[r2SCAN molecular dynamics] monolayer MoS₂ with O substituting for S at 8.6 per nm², recoil ejection of MoO from the surface, one trajectory at a recoil energy of 18.8 eV, collective outward-normal kick to MoO including bridging ligands, 3 Mo-S, 2 Mo-O and 2 O-Mo surface bonds, Mo 1.63 Å below the highest atom, 1.40 nm² cell, 0 K: surface-normal KE of MoO at 9.37 fs = 15.92 eV, surface-normal KE of MoO at 19.89 fs = 12.37 eV, surface-normal KE of MoO at 30.86 fs = 11.33 eV, surface-normal KE of MoO at 42.6 fs = 10.38 eV, surface-normal KE of MoO at 55.1 fs = 8.50 eV, surface-normal KE of MoO at 68.93 fs = 6.23 eV